SrPbSiO3(SeO3) (Cm) by HSE -> calculated band gap 4.80 eV